Computed values

According to r2SCAN+rVV10, the (100) surface plane of AsBi3Ga4 (P-43m) has a γ_surf of 0.64 J m⁻².
At the r2SCAN+rVV10 with HSE06 band edges level, R-3m KPrS2(0001) on R-3m Bi2Te2Se(0001) (remark: 4f levels left out) shows a valence-band edge of KPrS2 above that of Bi2Te2Se of 0.749 eV and a conduction-band edge of KPrS2 above that of Bi2Te2Se of 3.53 eV.
According to r2SCAN+rVV10 with HSE06 band edges, a MoxW1−xS2 (x = 0.75)/GaS van der Waals heterostructure has a conduction-band edge of Mo0.75W0.25S2 above that of GaS of -0.559 eV.
At the r2SCAN+rVV10 with HSE06 band edges level, tetragonal Zn3P2(001) grown on tetragonal La2O2Te(102), lattice match 2 shows a valence-band edge of Zn3P2 above that of La2O2Te of 1.22 eV and a conduction-band edge of Zn3P2 above that of La2O2Te of -0.230 eV.
According to r2SCAN+rVV10, trigonal La2O2Se(0001) on a SiO2(001) [P4_12_12] substrate has a minimum atom–atom distance between film and substrate of 1.60 Å and an interface dipole of -3.19 eV.
According to r2SCAN+rVV10, tetragonal Sn(101) on a D03 LaMg3(110) substrate has a W_sep of 1.79 J m⁻², a minimum atom–atom distance between film and substrate of 2.95 Å and a work function difference (Sn minus LaMg3) of 0.561 eV.
At the r2SCAN+rVV10 level, orthorhombic TiSi(110) on a monoclinic Zn3Mo2O9(001) substrate (remark: this method failed a lab check: work of separation) shows a W_sep of 1.75 J m⁻².
According to HSE06 + spin-orbit coupling, the Al0.8125Ga0.1875As0.75Sb0.25/Al0.8125Ga0.1875As0.25Sb0.75 interface on a (001) InP substrate has a conduction-band edge of Al0.8125Ga0.1875As0.25Sb0.75 above that of Al0.8125Ga0.1875As0.75Sb0.25 of 0.161 eV, a valence-band edge of Al0.8125Ga0.1875As0.75Sb0.25 above that of Al0.8125Ga0.1875As0.25Sb0.75 of -0.395 eV, a calculated E_g(Al0.8125Ga0.1875As0.75Sb0.25) of 1.49 eV and a calculated E_g(Al0.8125Ga0.1875As0.25Sb0.75) of 1.26 eV.
According to r2SCAN+rVV10, L21 AlCu2Hf has a W_adh with MgO(001) (DFT, r²SCAN+rVV10) of 1.55 J m⁻².
At the r2SCAN+rVV10 with HSE06 band edges level, trigonal CaI2(0001) grown on monoclinic Ga4GeO8(20-1) shows a valence-band edge of CaI2 above that of Ga4GeO8 of 2.92 eV and a conduction-band edge of CaI2 above that of Ga4GeO8 of 2.95 eV.
At the r2SCAN with HSE06 band edges level, RuO2/SiGe(100) (remark: this method failed a lab check: a barrier's change between two nitrides or other such compounds on Si or Ge) shows a Schottky barrier to the conduction band of 0.735 eV and a Schottky barrier to the valence band of 0.300 eV.
According to r2SCAN+rVV10, orthorhombic Ag2SeO4(011) on an orthorhombic SrZrO3(001) substrate has a W_sep of 1.32 J m⁻², a minimum atom–atom distance between film and substrate of 2.15 Å and an interface dipole of -0.376 eV.